1. AgCsO [I4/mmm, No. 139], cesium vacancy, growth conditions most conducive to defect formation: r²SCAN+rVV10 with HSE06 band edges (remark: further charges may be stable) formation energy with Fermi level at valence band top (charge 0) 2.20 eV, formation energy with Fermi level at valence band top (charge -1) 2.83 eV
2. InAgGeTe<sub>4</sub> [I-4, No. 82], silver on the indium site, growth conditions most conducive to defect formation: r²SCAN+rVV10 with HSE06 band edges (remark: further charges may be stable) formation energy with Fermi level at valence band top (charge 0) 1.22 eV, formation energy with Fermi level at valence band top (charge -1) 1.36 eV, formation energy with Fermi level at valence band top (charge -2) 1.78 eV